First-principles data

## monoclinic YScNb<sub>2</sub>O<sub>8</sub> in #3
DFT-r2SCAN results
remark: doubtful: it includes the strain energy of another functional's geometry
heat of formation: -3.44 eV atom⁻¹

## trigonal In<sub>3</sub>NAs<sub>2</sub> in #156
MACE-MPA-0 (machine-learned potential) results
heat of formation: 0.03 eV atom⁻¹

## cubic ordered Zn<sub>0.25</sub>Cd<sub>0.75</sub>Te in #215
DFT-PBEsol results
heat of formation: -0.38 eV atom⁻¹

## monoclinic Bi<sub>2</sub>Sb<sub>2</sub>Se<sub>3</sub>Te<sub>3</sub> in #8
PBE+D3(BJ) results
heat of formation: -0.23 eV atom⁻¹